{"formula": "Nb_Mo + H adatom pair in a suspended 2H-MoTe2 monolayer", "xc": "rev-vdW-DF2", "remark": "the same atoms are lower as another defect; such values missed their lab check", "(0/-) charge transition level above the VBM [eV]": 1.42, "(0/-) charge transition level below the CBM [eV]": -0.31, "vacuum-referenced (0/-1) charge transition level [eV]": -3.66}
{"formula": "interstitial Fe in amorphous SiO2", "case": "averaged over the lowest-energy site in each cell", "xc": "r2SCAN meta-GGA", "remark": "not checked against measurements; a learned potential made the glass", "(2+/+) charge transition level above the VBM [eV]": 2.57, "(+/0) charge transition level above the VBM [eV]": 3.52, "(0/-) charge transition level above the VBM [eV]": 5.24}
{"formula": "Al replacing B next to a vacant N site in a free-standing h-BN monolayer", "xc": "r2SCAN+rVV10", "remark": "such values missed their lab check", "(+/0) charge transition level above the VBM [eV]": 1.17, "vacuum-referenced (+1/0) charge transition level [eV]": -4.87, "(0/-) charge transition level above the VBM [eV]": 3.85, "vacuum-referenced (0/-1) charge transition level [eV]": -2.19}
{"formula": "beta-trisilicon tetranitride", "sg": "P6_3/m", "case": "Si interstitial, most favourable atomic arrangement for each defect charge", "xc": "HSE06 hybrid DFT", "remark": "the spin is unsure; not checked against measurements", "(+/0) charge transition level above the VBM [eV]": 3.59, "pressure coefficient of ε(+1/0) − EV [meV/GPa]": 6, "pressure derivative of the (+1/0) level depth below the conduction-band minimum [meV/GPa]": 8}
{"formula": "rhombohedral yttrium oxide fluoride", "case": "Y-site Ta", "xc": "HSE06 hybrid DFT", "remark": "spin-orbit coupling matters here, and is left out; less sure for a partly filled d or f shell; the carriers may be the host's own; a charge may not be stable; the host's gap may be too narrow", "(0/2-) charge transition level above the VBM [eV]": 6.04, "(0/2-) charge transition level below the CBM [eV]": 0.59, "(2-/3-) charge transition level above the VBM [eV]": 6.29, "(2-/3-) charge transition level below the CBM [eV]": 0.34}
{"formula": "rutile GeO2", "sg": "P42/mnm", "case": "interstitial Cl", "xc": "HSE06 hybrid DFT", "remark": "a lower state may be missing; the host's gap may be too narrow; this method missed its lab check", "(3+/+) charge transition level above the VBM [eV]": 1.28, "(3+/+) charge transition level below the CBM [eV]": 2.53, "(+/-) charge transition level above the VBM [eV]": 3.31, "(+/-) charge transition level below the CBM [eV]": 0.49}
{"formula": "C", "sg": "Fd-3m", "case": "Ge on C's site next to O on C's site, in its lowest form at each charge", "xc": "r2SCAN meta-GGA", "(+/0) charge transition level above the VBM [eV]": 1.65, "pressure coefficient of ε(+1/0) − EV [meV/GPa]": -3, "pressure derivative of the (+1/0) level depth below the conduction-band minimum [meV/GPa]": 8}
{"formula": "Ag substituting for Sn in free-standing monolayer SnO", "xc": "HSE06 hybrid DFT", "remark": "such values missed their lab check", "(+/0) charge transition level above the VBM [eV]": 0.37, "(+/0) charge transition level below the CBM [eV]": 3.62, "vacuum-referenced (+1/0) charge transition level [eV]": -5.73, "(0/-) charge transition level above the VBM [eV]": 1.02, "(0/-) charge transition level below the CBM [eV]": 2.97, "vacuum-referenced (0/-1) charge transition level [eV]": -5.08}
{"formula": "YAl3N4", "sg": "Cm", "case": "interstitial C atom, alloy with ordered site occupancies", "xc": "DD-RSH-CAM", "remark": "a lower state may be missing; a charge may not be stable; this method missed its lab check", "(+/0) charge transition level above the VBM [eV]": 3.11, "(+/0) charge transition level below the CBM [eV]": 1.16, "(0/-) charge transition level above the VBM [eV]": 3.12, "(0/-) charge transition level below the CBM [eV]": 1.15}
{"formula": "diamond cubic elemental silicon", "case": "B-N pair (B_Si–N_Si), most favourable atomic arrangement for each defect charge", "xc": "HSE06 hybrid DFT", "(0/-) charge transition level above the VBM [eV]": 0.96, "pressure coefficient of ε(0/-1) − EV [meV/GPa]": -11, "pressure derivative of the (0/-1) level depth below the conduction-band minimum [meV/GPa]": -6}
{"formula": "α-Al2O3", "sg": "R-3c", "case": "interstitial Rh, net spin 0 μB at charge +3 and 1 μB at charge +2, in a metastable form at charge +2", "xc": "DD-r2SCAN", "(3+/2+) charge transition level above the VBM [eV]": 4.53, "(3+/2+) charge transition level below the CBM [eV]": 5.62}
{"formula": "4H-carborundum", "sg": "P6_3mc", "case": "interstitial Au atom", "xc": "r2SCAN with HSE06 band edges", "remark": "a lower state may be missing; spin-orbit coupling matters here, and is left out; less sure for a partly filled d or f shell; the host's gap may be too narrow; the guest may have taken a host atom's site", "(2+/+) charge transition level above the VBM [eV]": 0.74, "(2+/+) charge transition level below the CBM [eV]": 2.40}
{"formula": "monoclinic hafnium(IV) oxide", "case": "O-site S, most favourable atomic arrangement for each defect charge", "xc": "r2SCAN meta-GGA", "remark": "one charge would lose its carrier to a band; not checked against measurements", "(0/-) charge transition level above the VBM [eV]": 4.70, "pressure coefficient of ε(0/-1) − EV [meV/GPa]": 20, "pressure derivative of the (0/-1) level depth below the conduction-band minimum [meV/GPa]": -14}
{"formula": "2H-WS2", "sg": "P63/mmc", "case": "K on W's site", "xc": "DD-RSH-CAM", "remark": "not converged with the cell's size; a charge may not be stable; a lower state may be missing", "(2-/3-) charge transition level above the VBM [eV]": 1.60, "(2-/3-) charge transition level below the CBM [eV]": 0.01}
{"formula": "wurtzite aluminium nitride", "case": "Al-site Re", "xc": "HSE06 hybrid DFT", "remark": "spin-orbit coupling matters here, and is left out; less sure for a partly filled d or f shell; a charge may not be stable; the host's gap may be too narrow", "(4+/3+) charge transition level above the VBM [eV]": 0.13, "(4+/3+) charge transition level below the CBM [eV]": 5.47}
{"formula": "Sn on W's site beside a vacancy of Se in free-standing monolayer 2H-WSe2", "xc": "r2SCAN+rVV10", "remark": "such values missed their lab check", "(-/2-) charge transition level above the VBM [eV]": 1.77, "(-/2-) charge transition level below the CBM [eV]": -0.07, "vacuum-referenced (-1/-2) charge transition level [eV]": -3.57}
{"formula": "2H-moly disulfide", "case": "Mo-site Si", "xc": "r2SCAN+rVV10 with HSE06 band edges", "(0/-) charge transition level above the VBM [eV]": 0.46, "(0/-) charge transition level below the CBM [eV]": 1.01, "(-/2-) charge transition level above the VBM [eV]": 0.82, "(-/2-) charge transition level below the CBM [eV]": 0.66}
{"formula": "Nb on Zr's site in free-standing monolayer 1T-ZrSe2", "xc": "rev-vdW-DF2", "remark": "depends on the cell's size; such values missed their lab check", "(-/2-) charge transition level above the VBM [eV]": 0.76, "(-/2-) charge transition level below the CBM [eV]": -0.31, "vacuum-referenced (-1/-2) charge transition level [eV]": -5.00}
{"formula": "tetragonal zirconium(IV) oxide", "case": "O-site F", "xc": "r2SCAN with HSE06 band edges", "remark": "the host's gap may be too narrow; the carriers probably lie mostly on the host's atoms; this method missed its lab check", "(+/-) charge transition level above the VBM [eV]": 5.36, "(+/-) charge transition level below the CBM [eV]": 0.35}
{"formula": "ordered Hf0.5Zr0.5O2", "sg": "Cmmm", "case": "O-site F, Wyckoff 4g, CN = 1 (Hf) + 2 (Zr), ⟨d⟩ = 2.10 Å", "xc": "r2SCAN with HSE06 band edges + a polaron self-interaction correction", "remark": "the host's gap may be too narrow; this method missed its lab check", "(+/0) charge transition level above the VBM [eV]": 4.67, "(+/0) charge transition level below the CBM [eV]": 0.63}
{"formula": "Pd_Se substitutional impurity in unsupported 2D penta-PdSe2", "xc": "r2SCAN+rVV10", "remark": "such values missed their lab check", "(0/-) charge transition level above the VBM [eV]": 1.62, "(0/-) charge transition level below the CBM [eV]": -0.01, "vacuum-referenced (0/-1) charge transition level [eV]": -3.99}
{"formula": "beta-gallium sesquioxide", "sg": "C2/m", "case": "Ga-site Cu, most favourable atomic arrangement for each defect charge", "xc": "DD-r2SCAN", "remark": "not checked against measurements", "(0/-) charge transition level above the VBM [eV]": 2.78, "pressure coefficient of ε(0/-1) − EV [meV/GPa]": 26, "pressure derivative of the (0/-1) level depth below the conduction-band minimum [meV/GPa]": 19}
{"formula": "low quartz (silicon(IV) oxide)", "case": "interstitial Na atom, N↑ − N↓ equivalent to 1 μB at q = 0 and 0 μB at q = -1, higher-lying local minimum at q = 0", "xc": "HISS", "remark": "one charge is never the lowest (negative U); this method missed its lab check", "(0/-) charge transition level above the VBM [eV]": 6.25, "(0/-) charge transition level below the CBM [eV]": 2.72}
{"formula": "α-germanium(II) telluride", "case": "Ge-site Gd", "xc": "DD-RSH-CAM + a hydrogenic model with r2SCAN's band mass", "remark": "spin-orbit coupling matters here, and is left out; this method missed its lab check; 4f levels left out", "(+/0) charge transition level above the VBM [eV]": 0.55, "(+/0) charge transition level below the CBM [eV]": 0.00}
{"formula": "ferroelectric lithium metatantalate", "case": "Li-site Si", "xc": "HSE06 hybrid DFT", "remark": "may be too deep; the host's gap is unsure; a less sure level", "(3+/2+) charge transition level above the VBM [eV]": 5.01, "(3+/2+) charge transition level below the CBM [eV]": 0.48}
{"formula": "indium gallium zinc oxide", "sg": "P2/m", "case": "Ga interstitial, no cation disorder, net spin moment 1 μB in charge state +2 and 0 μB in charge state +1, charge state +2 being a metastable configuration", "xc": "r2SCAN meta-GGA", "remark": "one charge is never the lowest (negative U); the same atoms are lower as another defect; this method missed its lab check", "(2+/+) charge transition level above the VBM [eV]": 1.57, "(2+/+) charge transition level below the CBM [eV]": 0.22}
{"formula": "3C-gallium monophosphide", "case": "interstitial Fe atom", "xc": "HSE06 hybrid DFT", "remark": "a lower state may be missing; less sure for a partly filled d or f shell; this method missed its lab check", "(2+/+) charge transition level above the VBM [eV]": 0.41, "(2+/+) charge transition level below the CBM [eV]": 1.85, "(+/0) charge transition level above the VBM [eV]": 1.76, "(+/0) charge transition level below the CBM [eV]": 0.50}
{"formula": "zinc-blende InSb", "sg": "F-43m", "case": "interstitial Mg", "xc": "HSE06 + a hydrogenic model with r2SCAN's band mass", "remark": "an unsure finite-size correction; a lower state may be missing; spin-orbit coupling matters here, and is left out; this method missed its lab check", "(2+/+) charge transition level above the VBM [eV]": 0.36, "(2+/+) charge transition level below the CBM [eV]": 0.00, "(+/0) charge transition level above the VBM [eV]": 0.36, "(+/0) charge transition level below the CBM [eV]": 0.00}
{"formula": "ZB gallium monoarsenide", "case": "As on the Ga site, spin state with total moment 0 μB for defect charge +2 and 1 μB for defect charge +1", "xc": "r2SCAN meta-GGA", "remark": "this method missed its lab check", "(2+/+) charge transition level above the VBM [eV]": 0.21, "(2+/+) charge transition level below the CBM [eV]": 0.75}
{"formula": "nickel adatom on a free-standing trigonal-prismatic (2H) MoSe2 monolayer", "xc": "r2SCAN+rVV10", "remark": "such values missed their lab check", "(+/0) charge transition level above the VBM [eV]": -0.04, "(+/0) charge transition level below the CBM [eV]": 1.61, "vacuum-referenced (+1/0) charge transition level [eV]": -5.62}
{"formula": "a vacancy of Hf in free-standing monolayer 1T-HfS2", "xc": "HSE06 hybrid DFT", "remark": "the same atoms are lower as another defect; such values missed their lab check", "(2+/0) charge transition level above the VBM [eV]": 0.29, "(2+/0) charge transition level below the CBM [eV]": 1.89, "vacuum-referenced (+2/0) charge transition level [eV]": -6.77}
{"formula": "α-gallium mononitride", "case": "Ga-site Ni, spin state with total moment 3 μB for defect charge 0 and 2 μB for defect charge -1", "xc": "HISS", "remark": "this method missed its lab check", "(0/-) charge transition level above the VBM [eV]": 1.67, "(0/-) charge transition level below the CBM [eV]": 2.39}